Crystal  Symmetry  System  Method  Remark  Result
grain boundary diffusion of C in bcc W along the Σ5(210)[001] symmetric tilt boundary  -  -  RPBE  the same calculation in r2SCAN missed its lab check  migration barrier of the interstitial C (along [1-20]) 1.87 eV
OH-terminated α-cristobalite SiO2(101) with 4.9 single Si-OH groups per nm²  -  band of the antisymmetric C-H stretch of CH3 bonded to C (2 modes per cell) at the reacting site after the step O-SiMe3* + ZnEt2 → O-ZnEt* + SiMe3Et (earlier: SiMe3(NMe2) binds at O-H and loses NMe2 as HNMe2), 1.6 nm² cell  rev-vdW-DF2  such values missed their lab check in r2SCAN+rVV10; the product may have lower forms  harmonic wavenumber (intensity-weighted mean) 2994 cm-1
a bilayer of SnSSe (S-Sn-Se from the bottom) on GaSe in AbbA CaB stacking  -  sites lettered from the bottom, anions in capitals, strained to a common lattice  rev-vdW-DF2 with spin-orbit coupling  not checked against measurements  calculated band gap 0.28 eV
clean Re(0001)  -  reaction H2 → H* + H* (dissociative adsorption), 1.05 nm² cell  r2SCAN+rVV10  -  H-H distance at the transition state (a bond that the reaction breaks) 1.18 Å; lower bound on the transition state's imaginary frequency 878 cm-1
the third transition state in the aqueous oxidation of the Si-Si bond of Si(OH)3-SiH2BH3⁻ (a cluster model of boron-doped silicon) by peracetic acid  -  3 further explicit waters, etchant at 1 mol/L, multistep oxidation; at this point: Si-O forms, Si-Si breaks, O-O breaks and 2 H transfers  ωB97M-V/SMD//B3LYP-D4  -  Si-Si Wiberg bond order (bond to the leaving group) 0.76; intrinsic atomic orbital charge on the central Si 1.49 e; intrinsic atomic orbital charge on the leaving Si 0.31 e
In-Ga-Zn oxide (amorphous, 1:1:4 metal atomic ratio)  -  Zn atom (bonded to 3 O; to 4 O without the defect; 1.66 Å from the defect) at an O vacancy (charge 0; the missing O was bonded to 4 Zn; nearest metals Zn at 1.6 Å, Zn at 1.7 Å, Zn at 1.8 Å, Zn at 1.8 Å and Ga at 3.5 Å)  LAK on r2SCAN geometries  such values missed their lab check; a learned potential made the glass; the sign means little, as η is near 1  quadrupole coupling C_Q of ⁶⁷Zn 11.4 MHz
Si(100)-(2×1), with one Cl on each dimer atom, after 6.8 exchanges per nm² of Cl for F  -  one impact of a neutral 25 eV Ar atom, incident along the normal, on a line that passes 1.31 Å from Si 2.5 Å below the top and 0.63 Å from Si 3.8 Å below the top, slab at 0 K, at the moment of the greatest force on the projectile  PBEsol on r2SCAN geometries  not checked against measurements; one trajectory, not a mean  potential energy (relative to the slab at rest and the projectile far away) 9.30 eV
4H-carborundum  -  carbon-chlorine pair (C(Si)–Cl(C)), on the hexagonal site of C and the quasi-cubic site of Si, net spin 0 μB at charge +1 and 1 μB at charge 0  DFT-r2SCAN  depends on the cell's size  mass-weighted displacement ΔQ between the charge states (+1/0) 1.50 amu^½ Å; largest displacement of an atom between the charge states (+1/0) 0.26 Å
Nb4N3  I4/mmm  O trapped at a vacancy of N, the lowest of the inequivalent N sites  DFT-r2SCAN  not checked against measurements; the lowest interstitial has a host atom off its site, which may take a high barrier to reach; in the undisturbed crystal it would dissolve less, bind to vacancies more strongly and perhaps move faster  log10 of the vacancies per host atom needed to trap half of the O (100 °C) -15.1; log10 of the vacancies per host atom needed to trap half of the O (400 °C) -8.3; log10 of the vacancies per host atom needed to trap half of the O (800 °C) -5.2
Al(CH3)I2/D0_23-ZrAl3(110) (Al-terminated)  -  -  rev-vdW-DF2  some starts fell apart, so it may be short-lived  shortest bond from adsorbate Al to surface Al 2.80 Å; shortest bond from adsorbate Al to surface Zr 2.90 Å; shortest bond from adsorbate I to surface Al 2.76 Å; Al-C bond length within the adsorbate 2.01 Å; C-H bond length within the adsorbate 1.10 Å; longest Al-I bond length within the adsorbate 2.86 Å
monoclinic zirconium oxide  -  niobium-fluorine pair (Nb(Zr)–F(i)), charge -2, spin 1, about C1 symmetry, nucleus: Zr with 7 O at 2.03 to 2.30 Å, 3.39 Å from the atom with the most spin  DD-PBE0 on HSE06 geometries  not checked against measurements; the sign means little, as η is near 1  quadrupole coupling eQVzz/h of ⁹¹Zr 34.2 MHz
SiBrN(CH3)2 adsorbed on the Si-terminated HfSi(210) surface (b < c < a)  -  -  rev-vdW-DF2  -  Si-Br bond length within the adsorbate 2.50 Å
amorphous oxide of In and Zn in the atomic ratio 2:1  -  In atom (bonded to 4 O at 2.05 to 2.12 Å), defect-free, quenched sample 8  HSE06 on r2SCAN geometries  such values missed their lab check, which had only other elements; a learned potential made the glass  quadrupole coupling C_Q of ¹¹⁵In 240 MHz
Hf diffusion along the coincidence interface of Cu(111) with Ta-terminated WC-type TaN(0001)  -  matched at 4:3 surface cells, rotated by 30°, TaN strained by -0.6% and -0.6%  RPBE  the same calculation in r2SCAN missed its lab check; an idealized interface; may depend on the cell's width  migration barrier of the pair of substitutional Hf and a vacancy on Cu sites (along [-101]) 0.74 eV; migration barrier of the pair of substitutional Hf and a vacancy on Cu sites (along [1-21]) 0.74 eV; migration barrier of the Hf interstitial or interstitialcy (along [-101]) 1.19 eV; migration barrier of the Hf interstitial or interstitialcy (along [1-21]) 1.19 eV
Zn substituting for Ru in amorphous Ru70Ta30  -  mean over sites  DFT-r2SCAN  not checked against measurements; a learned potential made the glass  substitution energy (against bulk Zn and bulk Ru) 0.08 eV
Co(SiH3)(CO)⁺ cation after rearrangement, breaking apart in the gas phase to Co(SiH3) + CO⁺  -  -  ωB97M-V//ωB97X-D3(BJ)  not checked against measurements; spin-contaminated  dissociation energy at 0 K 7.83 eV